amorphous SiO2 surface bearing 4.1 OH groups per nm², reaction O-H* + Ru(EtCp)2 → O-Ru(EtCp)* + EtCpH (Ru(EtCp)2 = bis(ethylcyclopentadienyl)ruthenium) at a full inhibitor layer of (diethylamino)trimethylsilane (bound by SiMe3(NEt2) + H* → SiC3H9* + C4H11N; 2.8 per nm²), less one molecule per cell,, supercell area 1.45 nm², p_gas = 10 Pa; transition-state theory on rev-vdW-DF2//r2SCAN+rVV10 (remark: not checked against measurements; one patch of a glass that a learned potential made; the slab has a lower form; with estimated vibrations); Arrhenius activation energy of the reaction from the adsorbed state at 250 °C: 2.37 eV; log10[k(250 °C)/s⁻¹] for the adsorbed precursor state reacting: -11.8; log kb (base 10, backward reaction, s⁻¹) at 250 °C: 5.8; Ea for desorption of the gaseous product (Arrhenius, 250 °C): 0.97 eV; common logarithm of k_des in s⁻¹ for the volatile product at 250 °C: 8.4; log10 of the reactive sticking coefficient at 250 °C: -23.9
a-Si3N4 slab terminated by NH2 (4.3 nm⁻²) and NH (4.3 nm⁻²), reaction N-H* + Ru(EtCp)2 → N-Ru(EtCp)* + EtCpH (Ru(EtCp)2 = bis(ethylcyclopentadienyl)ruthenium) at a full inhibitor layer of CF3COOH (bound by CF3COOH + NH2* → C2O2F3* + NH3; 3.4 per nm²), supercell area 1.16 nm², p_gas = 10 Pa; transition-state theory on optB88-vdW//r2SCAN+rVV10 (remark: not checked against measurements; its edge-sharing tetrahedra may be unusually reactive; one patch of a glass that a learned potential made; the slab has a lower form; with estimated vibrations); Arrhenius activation energy of the reaction from the adsorbed state at 250 °C: 3.79 eV; log10[k(250 °C)/s⁻¹] for the adsorbed precursor state reacting: -23.6; log kb (base 10, backward reaction, s⁻¹) at 250 °C: 2.6; log10 of the reactive sticking coefficient at 250 °C: -33.7
bare W(110), reaction HfCl4 → HfCl3* + Cl* at a full inhibitor layer of benzotriazole (bound by benzotriazole → C6H5N3*; 2.0 per nm²), 1.48 nm² cell, gas at 10 Pa; transition-state theory on optB88-vdW//r2SCAN+rVV10 (remark: not checked against measurements; with estimated vibrations); Arrhenius activation energy of the reaction from the adsorbed state at 250 °C: 0.36 eV; log10[k(250 °C)/s⁻¹] for the adsorbed precursor state reacting: 9.7; log kb (base 10, backward reaction, s⁻¹) at 250 °C: 5.5; log10 of the site-normalized forward reaction rate in s⁻¹ at 250 °C, treating the reaction as irreversible: 4.1
bare Ru(0001) surface, reaction Ru(EtCp)2 → C14H17Ru* + H* (by C-H scission; Ru(EtCp)2 = bis(ethylcyclopentadienyl)ruthenium) at a full inhibitor layer of 1,2-ethanedithiol (bound by ethanedithiol → C2H5S2* + ½ H2; 3.2 per nm²), supercell area 1.57 nm², p_gas = 10 Pa; transition-state theory on rev-vdW-DF2//r2SCAN+rVV10 (remark: not checked against measurements; the inhibitors move aside, over an unknown barrier; with estimated vibrations); Arrhenius activation energy of the reaction from the adsorbed state at 250 °C: 0.89 eV; log10[k(250 °C)/s⁻¹] for the adsorbed precursor state reacting: 4.3; log10 of the reactive sticking coefficient at 250 °C: -8.7
amorphous HfO2 surface bearing 6.7 OH groups per nm², reaction [C6H6N]* + HfCp2Cl2 → Cl* + [C6H6N]Hf(C5H5)2Cl (HfCp2Cl2 = dichlorobis(cyclopentadienyl)hafnium) at a full inhibitor layer of aniline (bound by aniline + OH* → C6H6N* + H2O; 4.2 per nm²), supercell area 1.19 nm², p_gas = 10 Pa; transition-state theory on rev-vdW-DF2//r2SCAN+rVV10 (remark: not checked against measurements; one patch of a glass that a learned potential made; with estimated vibrations); Arrhenius activation energy of the reaction from the adsorbed state at 250 °C: 2.29 eV; log10[k(250 °C)/s⁻¹] for the adsorbed precursor state reacting: -8.6; log kb (base 10, backward reaction, s⁻¹) at 250 °C: -6.7; Ea for desorption of the gaseous product (Arrhenius, 250 °C): 0.94 eV; common logarithm of k_des in s⁻¹ for the volatile product at 250 °C: 8.8; log10 of the reactive sticking coefficient at 250 °C: -21.3
bare Mo(110) surface, reaction Ru(EtCp)2 → C14H17Ru* + H* (by C-H scission; Ru(EtCp)2 = bis(ethylcyclopentadienyl)ruthenium) at a full inhibitor layer of butanethiol (bound by BuSH → C4H9S* + ½ H2; 5.9 per nm²), supercell area 1.54 nm², p_gas = 10 Pa; transition-state theory on rev-vdW-DF2//r2SCAN+rVV10 (remark: not checked against measurements; from a constrained structure, not a true saddle; the inhibitors move aside, over an unknown barrier; with estimated vibrations); Arrhenius activation energy of the reaction from the adsorbed state at 250 °C: 4.53 eV; log10[k(250 °C)/s⁻¹] for the adsorbed precursor state reacting: -30.8; log10 of the reactive sticking coefficient at 250 °C: -45.9
bare Cu(111) surface, reaction Ru(tmm)(CO)3 → Ru(tmm)(CO)2* + CO* (Ru(tmm)(CO)3 = tricarbonyl(trimethylenemethane)ruthenium) at a full inhibitor layer of pyridine (bound by pyridine → C5H4N* + ½ H2; 4.7 per nm²), supercell area 1.48 nm², p_gas = 10 Pa; transition-state theory on optB88-vdW//r2SCAN+rVV10 (remark: not checked against measurements; a higher saddle may lie on the way; a surface atom is drawn up, over an unknown barrier; an unconfirmed saddle; with estimated vibrations); Arrhenius activation energy of the reaction from the adsorbed state at 250 °C: 2.43 eV; log10[k(250 °C)/s⁻¹] for the adsorbed precursor state reacting: -10.3; log kb (base 10, backward reaction, s⁻¹) at 250 °C: 7.3; log10 of the site-normalized forward reaction rate in s⁻¹ at 250 °C, treating the reaction as irreversible: -18.9
bare TiN(100), reaction C6H6N* + H2O → aniline + OH* at a full inhibitor layer of aniline (bound by aniline → C6H6N* + ½ H2; 4.5 per nm²), 1.78 nm² cell, gas at 10 Pa; transition-state theory on optB88-vdW//r2SCAN+rVV10 (remark: r2SCAN+rVV10 missed its lab check on layers' densities and losses); Arrhenius activation energy of the reaction from the adsorbed state at 250 °C: 0.08 eV; log10[k(250 °C)/s⁻¹] for the adsorbed precursor state reacting: 12.0; log kb (base 10, backward reaction, s⁻¹) at 250 °C: 10.5; Ea for desorption of the gaseous product (Arrhenius, 250 °C): 1.71 eV; common logarithm of k_des in s⁻¹ for the volatile product at 250 °C: 2.2; log10 of the reactive sticking coefficient at 250 °C: -2.9